{"compound": "Pt2Mo-type VNi2", "system": "(111) single crystal, in-plane transport perpendicular to [1-10], fully diffuse surface scattering (p = 0)", "method": "r²SCAN + a Boltzmann size-effect model", "remark": "not checked against measurements; its bulk resistivity comes from a calculation that missed its lab check", "square-wire resistivity at 295 K (5 nm wide) [μΩ cm]": 97.4, "square-wire resistivity at 295 K (10 nm wide) [μΩ cm]": 68.5, "square-wire resistivity at 295 K (20 nm wide) [μΩ cm]": 54.1}
{"compound": "Pt7Cu", "space_group": "Fm-3m", "system": "averaged over orientations, single crystal with fully diffuse surfaces", "method": "RPBE + a Boltzmann size-effect model", "remark": "not checked against measurements; its bulk resistivity comes from a calculation that missed its lab check", "square-wire resistivity at 295 K (5 nm wide) [μΩ cm]": 21.1, "square-wire resistivity at 295 K (10 nm wide) [μΩ cm]": 15.6, "square-wire resistivity at 295 K (20 nm wide) [μΩ cm]": 12.8, "square-wire resistivity at 295 K (50 nm wide) [μΩ cm]": 11.2}
{"compound": "rock-salt TiC", "system": "(111) surface orientation, [10-1] transport direction, no grain boundaries, purely diffuse surface scattering", "method": "r²SCAN + a Boltzmann size-effect model", "remark": "not checked against measurements; its bulk resistivity comes from a calculation that missed its lab check", "square-wire resistivity at 295 K (5 nm wide) [μΩ cm]": 59.8, "square-wire resistivity at 295 K (10 nm wide) [μΩ cm]": 36.1, "square-wire resistivity at 295 K (20 nm wide) [μΩ cm]": 23.7}
{"compound": "L12 Al3Lu", "space_group": "Pm-3m", "system": "orientation-averaged, single crystal, diffuse surface scattering (p = 0)", "method": "PBEsol + a Boltzmann size-effect model", "remark": "not checked against measurements; its bulk resistivity comes from a calculation that missed its lab check", "square-wire resistivity at 295 K (5 nm wide) [μΩ cm]": 32.0, "square-wire resistivity at 295 K (10 nm wide) [μΩ cm]": 19.8, "square-wire resistivity at 295 K (20 nm wide) [μΩ cm]": 13.5, "square-wire resistivity at 295 K (50 nm wide) [μΩ cm]": 9.66}
{"compound": "FeB-type HfSi", "system": "(010) surface orientation, [001] transport direction, no grain boundaries, purely diffuse surface scattering", "method": "r²SCAN + a Boltzmann size-effect model", "remark": "not checked against measurements; its bulk resistivity comes from a calculation that missed its lab check", "square-wire resistivity at 295 K (5 nm wide) [μΩ cm]": 78.9, "square-wire resistivity at 295 K (10 nm wide) [μΩ cm]": 48.8, "square-wire resistivity at 295 K (20 nm wide) [μΩ cm]": 33.3}
{"compound": "D022-TiGa3", "system": "orientation-averaged, single crystal, diffuse surface scattering (p = 0)", "method": "RPBE + a Boltzmann size-effect model", "remark": "not checked against measurements; its bulk resistivity comes from a calculation that missed its lab check", "square-wire resistivity at 295 K (5 nm wide) [μΩ cm]": 42.4, "square-wire resistivity at 295 K (10 nm wide) [μΩ cm]": 27.9, "square-wire resistivity at 295 K (20 nm wide) [μΩ cm]": 20.6, "square-wire resistivity at 295 K (50 nm wide) [μΩ cm]": 16.3}
{"compound": "MgCu2", "space_group": "Fd-3m", "system": "(111) surface orientation, [10-1] transport direction, no grain boundaries, purely diffuse surface scattering", "method": "r²SCAN + a Boltzmann size-effect model", "remark": "not checked against measurements; its bulk resistivity comes from a calculation that missed its lab check", "square-wire resistivity at 295 K (5 nm wide) [μΩ cm]": 16.0, "square-wire resistivity at 295 K (10 nm wide) [μΩ cm]": 10.6, "square-wire resistivity at 295 K (20 nm wide) [μΩ cm]": 7.66}
{"compound": "SrCu2Ga", "space_group": "R-3m", "system": "orientation-averaged, single crystal, diffuse surface scattering (p = 0)", "method": "PBEsol + a Boltzmann size-effect model", "remark": "not checked against measurements; its bulk resistivity comes from a calculation that missed its lab check", "square-wire resistivity at 295 K (5 nm wide) [μΩ cm]": 64.9, "square-wire resistivity at 295 K (10 nm wide) [μΩ cm]": 44.6, "square-wire resistivity at 295 K (20 nm wide) [μΩ cm]": 34.3, "square-wire resistivity at 295 K (50 nm wide) [μΩ cm]": 28.3}
{"compound": "beta-ZrSi", "space_group": "Cmcm", "system": "(011) surface orientation, [100] transport direction, no grain boundaries, purely diffuse surface scattering", "method": "r²SCAN + a Boltzmann size-effect model", "remark": "not checked against measurements; its bulk resistivity comes from a calculation that missed its lab check", "square-wire resistivity at 295 K (5 nm wide) [μΩ cm]": 74.3, "square-wire resistivity at 295 K (10 nm wide) [μΩ cm]": 44.3, "square-wire resistivity at 295 K (20 nm wide) [μΩ cm]": 29.0}
{"compound": "CsCl-type CuBe", "system": "orientation-averaged, single crystal, diffuse surface scattering (p = 0)", "method": "RPBE + a Boltzmann size-effect model", "remark": "not checked against measurements; its bulk resistivity comes from a calculation that missed its lab check", "square-wire resistivity at 295 K (5 nm wide) [μΩ cm]": 17.4, "square-wire resistivity at 295 K (10 nm wide) [μΩ cm]": 10.8, "square-wire resistivity at 295 K (20 nm wide) [μΩ cm]": 7.50, "square-wire resistivity at 295 K (50 nm wide) [μΩ cm]": 5.55}
{"compound": "L10 PdZn", "space_group": "P4/mmm", "system": "(110) top surface, current in that plane and perpendicular to [001], single crystal with fully diffuse surfaces", "method": "r²SCAN + a Boltzmann size-effect model", "remark": "not checked against measurements; its bulk resistivity comes from a calculation that missed its lab check", "square-wire resistivity at 295 K (5 nm wide) [μΩ cm]": 38.3, "square-wire resistivity at 295 K (10 nm wide) [μΩ cm]": 21.4, "square-wire resistivity at 295 K (20 nm wide) [μΩ cm]": 12.8}
{"compound": "C49 HfSi2", "system": "(111) single crystal, in-plane transport perpendicular to [10-1], fully diffuse surface scattering (p = 0)", "method": "r²SCAN + a Boltzmann size-effect model", "remark": "not checked against measurements; its bulk resistivity comes from a calculation that missed its lab check", "square-wire resistivity at 295 K (5 nm wide) [μΩ cm]": 128, "square-wire resistivity at 295 K (10 nm wide) [μΩ cm]": 81.7, "square-wire resistivity at 295 K (20 nm wide) [μΩ cm]": 58.1}
{"compound": "D88 Ti5Si3", "system": "(10-11) surface orientation, [-12-10] transport direction, no grain boundaries, purely diffuse surface scattering", "method": "r²SCAN + a Boltzmann size-effect model", "remark": "not checked against measurements; its bulk resistivity comes from a calculation that missed its lab check", "square-wire resistivity at 295 K (5 nm wide) [μΩ cm]": 111, "square-wire resistivity at 295 K (10 nm wide) [μΩ cm]": 84.8, "square-wire resistivity at 295 K (20 nm wide) [μΩ cm]": 72.0}
{"compound": "Pt2Al3", "space_group": "P-3m1", "system": "(10-11) top surface, current in that plane and perpendicular to [-12-10], single crystal with fully diffuse surfaces", "method": "r²SCAN + a Boltzmann size-effect model", "remark": "not checked against measurements; its bulk resistivity comes from a calculation that missed its lab check", "square-wire resistivity at 295 K (5 nm wide) [μΩ cm]": 64.5, "square-wire resistivity at 295 K (10 nm wide) [μΩ cm]": 36.1, "square-wire resistivity at 295 K (20 nm wide) [μΩ cm]": 21.7}
{"compound": "Cu3Sn", "space_group": "P63/mmc", "system": "(10-10) surface orientation, [0001] transport direction, no grain boundaries, purely diffuse surface scattering", "method": "r²SCAN + a Boltzmann size-effect model", "remark": "not checked against measurements; its bulk resistivity comes from a calculation that missed its lab check", "square-wire resistivity at 295 K (5 nm wide) [μΩ cm]": 23.6, "square-wire resistivity at 295 K (10 nm wide) [μΩ cm]": 14.9, "square-wire resistivity at 295 K (20 nm wide) [μΩ cm]": 10.4}
{"compound": "LiAg2Ge", "space_group": "Fm-3m", "system": "orientation-averaged, single crystal, diffuse surface scattering (p = 0)", "method": "r²SCAN + a Boltzmann size-effect model", "remark": "not checked against measurements; its bulk resistivity comes from a calculation that missed its lab check; the phonons aren't converged", "square-wire resistivity at 295 K (5 nm wide) [μΩ cm]": 36.0, "square-wire resistivity at 295 K (10 nm wide) [μΩ cm]": 24.4, "square-wire resistivity at 295 K (20 nm wide) [μΩ cm]": 18.6, "square-wire resistivity at 295 K (50 nm wide) [μΩ cm]": 15.3}
{"compound": "ScRh3", "space_group": "Pm-3m", "system": "orientation-averaged, single crystal, diffuse surface scattering (p = 0)", "method": "r²SCAN + a Boltzmann size-effect model", "remark": "not checked against measurements; its bulk resistivity comes from a calculation that missed its lab check", "square-wire resistivity at 295 K (5 nm wide) [μΩ cm]": 29.5, "square-wire resistivity at 295 K (10 nm wide) [μΩ cm]": 21.8, "square-wire resistivity at 295 K (20 nm wide) [μΩ cm]": 17.8, "square-wire resistivity at 295 K (50 nm wide) [μΩ cm]": 15.5}
{"compound": "MAX-phase V2GaC", "system": "orientation-averaged, single crystal, diffuse surface scattering (p = 0)", "method": "PBEsol + a Boltzmann size-effect model", "remark": "not checked against measurements; its bulk resistivity comes from a calculation that missed its lab check", "square-wire resistivity at 295 K (5 nm wide) [μΩ cm]": 45.9, "square-wire resistivity at 295 K (10 nm wide) [μΩ cm]": 32.8, "square-wire resistivity at 295 K (20 nm wide) [μΩ cm]": 26.3, "square-wire resistivity at 295 K (50 nm wide) [μΩ cm]": 22.6}
{"compound": "hexagonal ReB2", "space_group": "P63/mmc", "system": "averaged over orientations, single crystal with fully diffuse surfaces", "method": "RPBE + a Boltzmann size-effect model", "remark": "not checked against measurements; its bulk resistivity comes from a calculation that missed its lab check", "square-wire resistivity at 295 K (5 nm wide) [μΩ cm]": 38.9, "square-wire resistivity at 295 K (10 nm wide) [μΩ cm]": 24.2, "square-wire resistivity at 295 K (20 nm wide) [μΩ cm]": 16.8, "square-wire resistivity at 295 K (50 nm wide) [μΩ cm]": 12.4}
{"compound": "L12 NbRu3", "system": "orientation-averaged, single crystal, diffuse surface scattering (p = 0)", "method": "RPBE + a Boltzmann size-effect model", "remark": "not checked against measurements; its bulk resistivity comes from a calculation that missed its lab check", "square-wire resistivity at 295 K (5 nm wide) [μΩ cm]": 24.4, "square-wire resistivity at 295 K (10 nm wide) [μΩ cm]": 19.1, "square-wire resistivity at 295 K (20 nm wide) [μΩ cm]": 16.4, "square-wire resistivity at 295 K (50 nm wide) [μΩ cm]": 14.9}
{"compound": "HfNi2Si2", "space_group": "I4/mmm", "system": "(111) surface orientation, [1-10] transport direction, no grain boundaries, purely diffuse surface scattering", "method": "r²SCAN + a Boltzmann size-effect model", "remark": "not checked against measurements; its bulk resistivity comes from a calculation that missed its lab check", "square-wire resistivity at 295 K (5 nm wide) [μΩ cm]": 34.7, "square-wire resistivity at 295 K (10 nm wide) [μΩ cm]": 25.7, "square-wire resistivity at 295 K (20 nm wide) [μΩ cm]": 20.6}
{"compound": "RhTe", "space_group": "P63/mmc", "system": "(11-20) top surface, current in that plane and perpendicular to [0001], single crystal with fully diffuse surfaces", "method": "r²SCAN + a Boltzmann size-effect model", "remark": "not checked against measurements; its bulk resistivity comes from a calculation that missed its lab check", "square-wire resistivity at 295 K (5 nm wide) [μΩ cm]": 57.0, "square-wire resistivity at 295 K (10 nm wide) [μΩ cm]": 41.9, "square-wire resistivity at 295 K (20 nm wide) [μΩ cm]": 34.6}
{"compound": "NiB", "space_group": "Cmcm", "system": "(111) top surface, current along [1-10], single crystal with fully diffuse surfaces", "method": "r²SCAN + a Boltzmann size-effect model", "remark": "not checked against measurements; its bulk resistivity comes from a calculation that missed its lab check", "square-wire resistivity at 295 K (5 nm wide) [μΩ cm]": 37.2, "square-wire resistivity at 295 K (10 nm wide) [μΩ cm]": 23.0, "square-wire resistivity at 295 K (20 nm wide) [μΩ cm]": 16.1}
{"compound": "SrAg5", "space_group": "P6/mmm", "system": "(11-20) surface orientation, [0001] transport direction, no grain boundaries, purely diffuse surface scattering", "method": "r²SCAN + a Boltzmann size-effect model", "remark": "not checked against measurements; its bulk resistivity comes from a calculation that missed its lab check", "square-wire resistivity at 295 K (5 nm wide) [μΩ cm]": 16.9, "square-wire resistivity at 295 K (10 nm wide) [μΩ cm]": 10.6, "square-wire resistivity at 295 K (20 nm wide) [μΩ cm]": 7.49}